Compound  Case  Theory  Remark  Orders of magnitude in uptake-rate ratio, oxidized Ru over SiO₂, at 150 °C  Orders of magnitude in uptake-rate ratio, oxidized Ru over SiO₂, at 250 °C  Orders of magnitude in uptake-rate ratio, oxidized Ru over SiO₂, at 350 °C
Ru(0001) capped with a disordered RuO₂ layer bearing 3.8 OH/nm² (ruthenium native-oxide model) vs. amorphous SiO₂ with 4.1 OH/nm²  initial uptake of bis(cyclopentadienyl)cobalt with no inhibitor, precursor at 10 Pa  transition-state theory on r2SCAN+rVV10 (no better than guessing on published processes)  this method missed its lab check on sticking probabilities; first steps on ideal surfaces, not a film's selectivity; one patch of a glass that a learned potential made; the slab has a lower form; this approach missed its lab check on selectivity; uptake on oxidised Ru may be too high  5.8  5.3  5.1